Computed values

Random substitution of titanium by silver in orthorhombic TiSi2 [Fddd, orthorhombic] (2.9 per 100 lattice sites, or 9% of the Ti sites) was studied in GGA-PBEsol, where its minimum Ag–Ag nearest-neighbor distance equals 3.19 Å, its shortest Ag–Ti distance equals 3.07 Å, its shortest Ag–Si distance equals 2.55 Å, its minimum Ti–Ti nearest-neighbor distance equals 3.12 Å, its shortest Ti–Si distance equals 2.47 Å and its minimum Si–Si nearest-neighbor distance equals 2.42 Å. Within r2SCAN+rVV10, a single Mo atom adsorbed at a close-packed step of V(110) (remark: this method missed its lab check on barriers; the adatom is metastable, as it's lower once it enters or rearranges the surface) is found to have an energy barrier for adatom hops across the upper terrace of 0.202 eV, a barrier for adatom descent by rolling over the step edge, from the upper-edge site of 1.901 eV, a step-edge (Ehrlich–Schwoebel) barrier for interlayer hopping, descent saddle minus terrace saddle of 1.959 eV, an exchange barrier for interlayer transport down the step, measured from the upper-edge site of 0.155 eV and an E_ES (exchange), descent saddle relative to terrace saddle of 0.213 eV. An O atom (bonded to 3 In and 1 Ga; 3.04 Å from the defect) at interstitial H (charge -1; as a hydroxyl; nearest metals Ga at 2.5 Å, In at 2.7 Å, Ga at 2.7 Å, In at 2.9 Å and Ga at 3.1 Å) in amorphous phase of In-Ga-Zn-O with 3:1:1 cation stoichiometry was studied in r²SCAN (remark: not checked against measurements; a learned potential made the glass; it may ionize in a larger cell; metals trap two of the electrons, and in HSE06 such forms are almost never as stable as charge +1; includes a lasting rearrangement of the glass; without the cell's charged background, about 0.2 eV higher per unit of positive charge; with the core hole its sign may differ), where its O 1s binding energy shift in the initial-state approximation, relative to the O mean in the pristine film equals 0.00 eV and its initial-state O 1s core-level binding energy shift relative to the same atom in the defect-free structure equals 0.36 eV. MoF6(ads) → MoF5(ads) + F(ads) on Mo(110) at a F precoverage of 10.7 nm⁻² (1.12 nm² cell) was studied in r2SCAN+rVV10//rev-vdW-DF2 (remark: the same calculation in rev-vdW-DF2 missed its lab check on clean surfaces' barriers; the layer rearranges into a higher form than its reference, and a lower one may exist; an adsorbed state may be short-lived; it may split as it lands; the layer has a lower arrangement that the search missed; DFT didn't follow the whole path), where its activation barrier for the back reaction starting from separately adsorbed products equals 1.45 eV. Within r2SCAN+rVV10, a strontium dopant on a zinc site in zinc blende ZnTe (remark: this charge state isn't settled) is found to have a d_NN(Sr–Te) at q = +1 of 3.03 Å and an off-center distance of the Sr dopant, charge state +1 of 1.11 Å. Within r²SCAN, an O atom (bonded to 1 In, 1 Ga and 2 Zn; 3.30 Å from the defect) at an O vacancy (charge 0; the missing O was bonded to 3 In and 1 Zn; nearest metals Zn at 1.5 Å, In at 2.1 Å, In at 2.1 Å, In at 2.6 Å and In at 3.5 Å) in amorphous phase of In-Ga-Zn-O with 2:1:1 cation stoichiometry (remark: not checked against measurements; a learned potential made the glass; it may ionize in a larger cell; with the core hole its sign may differ) is found to have an O 1s binding energy shift in the initial-state approximation, relative to the O mean in the pristine film of -0.13 eV and an initial-state O 1s core-level binding energy shift relative to the same atom in the defect-free structure of -0.03 eV. The sodium-sodium pair (Na_Sr–Na_Sr) in antiferrodistortive SrTiO3 (charge -1, spin 1/2, about C1 symmetry, nucleus: Na with 8 O at 2.54 to 2.85 Å, part of the defect, 2.83 Å from the atom with the most spin) was studied in DD-PBE0 on HSE06 geometries (remark: this charge is never the stable one; some of the distortion may be the host's own; the isotropic part lacks core polarization), where its ²³Na Fermi contact term equals -2.26 MHz and its anisotropic ²³Na hyperfine constant b (A∥ = a + 2b) equals 0.72 MHz. Within DD-PBE0 on HSE06 geometries, the vacancy-gallium pair (V_Si–Ga_Si) in zinc blende SiGe [F-43m, cubic] (an ordered alloy, charge 0, spin 1/2, about C1 symmetry, nucleus: Si with 4 Ge at 2.39 to 2.42 Å, 6.0 Å from the atom with the most spin) (remark: the isotropic part lacks core polarization) is found to have a ²⁹Si isotropic hyperfine coupling constant of -11.7 MHz and an anisotropic HF interaction constant b for ²⁹Si (defined by A∥ = a + 2b) of -3.50 MHz. A C atom (bonded to H and 2 O) of intact adsorbed HCOOH on F-covered anatase TiO2(101) surface with 5.2 nm⁻² terminal and 5.2 nm⁻² bridging F (coverage 0.86 per nm²) was studied in r2SCAN ΔSCF on r2SCAN+rVV10 geometries (remark: not checked against measurements; less sure, as electrons probably drifted into a level that the hole pulls down), where its C 1s core-level shift relative to C bonded to H and 2 O in gas-phase HCOOH equals 0.35 eV and its final-state component of the C 1s core-level shift (CLS) vs. C bonded to H and 2 O in gas-phase HCOOH equals -1.96 eV. Within HSE, iron in an interstitial position in monoclinic HfO2 (net spin 4 μB at charge +2 and 3 μB at charge +1) (remark: the host also self-traps holes; such energies were too low in their lab check) is found to have a vertical emission energy for recombination of a valence band hole with the defect in charge state +1 of 2.52 eV and a vertical valence-band-to-defect transition energy, initial charge +2 of 4.39 eV. Within r²SCAN, a nitrogen dangling bond with three Ga neighbours plus an added F atom, near the interface of Si3N4 grown on the polar faces of GaN (1.1 Å into the GaN from interface 2, the N face, (000-1), of GaN against Si3N4) (remark: one site in one model; a lower structure may be missing; the passivant doesn't stay bonded at the defect; the defect moves or rebonds away from this site; its depth differs with its charge; the same calculation in HSE06 missed its lab check) is found to have a -1/-2 trap level above the GaN valence band edge of 1.21 eV. a single manganese adatom supported on monolayer SnS2 in the 1T phase was studied in GGA-PBEsol (remark: the same calculation in r2SCAN+rVV10 missed its lab check on barriers; a closer site of lower spin may have been missed), where its lowest-barrier direction's hop activation energy equals 1.105 eV.